With TM, we obtain for CaPd4YZn2 (space group P-6m2) a ΔEf of -0.61 eV per atom.